First-principles data

reactant complex of the gas-phase reaction HfCpCl3 + HOSiH2OSiH2OH → Hf(OSiH2OSiH2OH)CpCl2 + HCl, singlet; path: proton relay through the neighboring OH; second reactant: a molecular model of a pair of neighbouring silanols; surface modeled: silica / r2SCAN-D4//ωB97X-D3(BJ) (remark: not checked against measurements) / enthalpy relative to the separated reactants at 298 K -81.6 kJ/mol
InGaZnO₄ in a low-density amorphous state at 4.75 g/cm³, O atom (neighbours Ga at 1.78 Å (which has 4 O), Zn at 1.92 Å (4 O), Zn at 1.94 Å (3 O); 2.42 Å from the defect) at an O vacancy holding two H (charge +1; as two H on metals; the missing O was bonded to 1 In and 3 Zn; nearest metals Zn at 1.8 Å, In at 2.0 Å, Zn at 2.1 Å, Zn at 3.0 Å and Zn at 3.1 Å) / HSE06 on r2SCAN geometries (remark: a learned potential made the glass; the structure isn't a minimum in HSE06; this form is never the stable one in HSE06) / ¹⁷O isotropic hfcc -27.0 MHz / smallest-magnitude principal component of the oxygen-17 hyperfine interaction -6.2 MHz / intermediate-magnitude principal component of the oxygen-17 hyperfine interaction -6.3 MHz / principal value of A(¹⁷O) with the largest magnitude -68.7 MHz
MeNH2 adsorbed on bare W(110), molecularly adsorbed at 0.88 per nm² / r2SCAN+rVV10 (remark: this method missed its lab check) / adsorption energy (negative if bound) -1.54 eV
monoclinic (P21/c) Hf0.5Zr0.5O2 with Ga on 6.25% of the cation sites, Sc on 6.25% of the cation sites and compensating vacancies on 3.12% of the O sites, stress-free, one quasi-random Hf14Zr14Ga2Sc2O62 cell / r2SCAN+rVV10 / monoclinic β angle 98.8 degrees / cell volume normalized per cation site 34.29 Å^3
Bi₂Pd₂Sr (space group P2₁/m), r²SCAN meta-GGA geometry, axes labelled c, a, b from longest to shortest / LAK + Boltzmann transport with a constant mean free path (remark: the same calculation in r2SCAN missed its lab check; without dispersion, so weakly bound layers or chains may lie too far apart; a component's sign depends on the scattering that is assumed; so anisotropic that a polycrystal's value can lie far from the mean) / direction-averaged ordinary low-field Hall coefficient RH at 295 K (negative for electrons) 1.74 ×10⁻¹⁰ m³/C
a-In–Ga–Zn–O with cation ratio In:Ga:Zn = 2:3:1, Ga atom (bonded to 4 O; 2.87 Å from the defect) at interstitial H (charge +1; as a hydroxyl; nearest metals Ga at 2.4 Å, In at 2.4 Å, Zn at 2.5 Å, Ga at 2.6 Å and Ga at 2.9 Å) / r²SCAN (remark: such values missed their lab check; a learned potential made the glass) / ⁷¹Ga QCC (C_Q) -21.2 MHz / η (EFG) 0.05
HCl-covered Si(110):H (one H atop each top-layer Si atom, 2.4 adsorbed HCl per nm²), reaction HCl(g) → HCl(surface, split or whole), in-plane supercell area: 1.25 nm2 / r2SCAN+rVV10 (remark: this method missed its lab check on metals; a rebuilt layer, which a real surface needn't reach) / avg. reaction energy, zero to current coverage -0.69 eV / mean ΔE_rxn from 1.6 nm⁻² up to this coverage -0.69 eV
Mo solute at the (112̄2)[11̄00] symmetrical tilt grain boundary in hcp Ru, 1 solute atom per 0.95 nm² / r²SCAN (remark: this method missed its lab check) / segregation energy at the most stable site, relative to a substitutional site in bulk Ru (negative = favorable segregation) -0.15 eV